Calculated properties

1. AgAuIn (No. 160): DFT (PBEsol) DOS near EF (about ±0.2 eV) 0.321 states/eV per atom
2. ReS2TaTe2 (No. 156), -1.5% biaxial strain parallel to (0001): r²SCAN+rVV10 DOS near EF (about ±0.2 eV) 0.839 states/eV per atom
3. O6Sr2TiZr (No. 127): PW91 E_f -3.40 eV per atom
4. AsGa2P (No. 31): r²SCAN+rVV10 E_f -0.47 eV per atom